DFT results

Conduction-band electrons in CdZn4Te4Se (Imm2) was studied in r²SCAN + SOC, where its highest power factor over relaxation time (300 K) equals 1.3 ×10¹⁰ W/(m K² s), its highest power factor over relaxation time (600 K) equals 4.5 ×10¹⁰ W/(m K² s) and its highest power factor over relaxation time (900 K) equals 12 ×10¹⁰ W/(m K² s).